Simulation summary

β-silicon nitride, Ir at the Si position, charge -2, spin 1/2, about C1 symmetry, nucleus: N with 2 Si at 1.64 Å and 1 Ir at 2.14 Å, 2.14 Å from the atom with the most spin; DD-PBE0 on HSE06 geometries (remark: the ground state is unsure); isotropic ¹⁴N hyperfine coupling a 32.4 MHz; axial ¹⁴N hyperfine coupling b (A∥ = a + 2b) 5.11 MHz; quadrupole coupling eQVzz/h of ¹⁴N -1.53 MHz; net spin on the atom (in its Voronoi cell) 0.105 electrons
aluminum nitride, O–Hf defect pair (O_N–Hf_Al), charge -1, spin 1/2, about Cs symmetry, nucleus: N with 4 Al at 1.87 to 1.94 Å, 4.12 Å from the atom with the most spin, mean of 2 alike; r²SCAN on HSE06 geometries (remark: in a test radical the isotropic part was over 25% off the all-electron value); isotropic ¹⁴N hyperfine coupling a 6.82 MHz; axial ¹⁴N hyperfine coupling b (A∥ = a + 2b) 0.90 MHz
hexagonal boron nitride, vacancy–N defect pair (V_B–N_B), at the measured lattice, charge -2, spin 1/2, about C1 symmetry, nucleus: N with 3 B at 1.43 to 1.46 Å, 2.85 Å from the atom with the most spin; DD-PBE0 on HSE06 geometries; isotropic ¹⁴N hyperfine coupling a 0.74 MHz; axial ¹⁴N hyperfine coupling b (A∥ = a + 2b) 1.68 MHz; quadrupole coupling eQVzz/h of ¹⁴N 0.23 MHz; net spin on the atom (in its Voronoi cell) 0.030 electrons
wurtzite GaN [P63mc], Cd on Ga's site next to Mg on Ga's site, charge 0, spin 1, about Cs symmetry, nucleus: N with 3 Ga at 1.95 to 1.96 Å and 1 Cd at 2.21 Å, 3.61 Å from the atom with the most spin; DD-PBE0 on HSE06 geometries; isotropic ¹⁴N hyperfine coupling a 6.33 MHz; axial ¹⁴N hyperfine coupling b (A∥ = a + 2b) 9.45 MHz; quadrupole coupling eQVzz/h of ¹⁴N 2.53 MHz; net spin on the atom (in its Voronoi cell) 0.403 electrons
disilicon dinitride oxide [No. 36], Al–Al defect pair (Al_Si–Al_Si), charge -1, spin 1/2, about C1 symmetry, nucleus: N with 1 Si at 1.73 Å and 2 Al at 1.87 to 1.88 Å, with the most spin; hybrid DFT (HSE06); isotropic ¹⁴N hyperfine coupling a 22.8 MHz; axial ¹⁴N hyperfine coupling b (A∥ = a + 2b) 38.4 MHz; quadrupole coupling eQVzz/h of ¹⁴N 5.60 MHz; field-gradient asymmetry η 0.31; net spin on the atom (in its Voronoi cell) 0.840 electrons; net s spin on the atom (in its PAW sphere) 0.019 electrons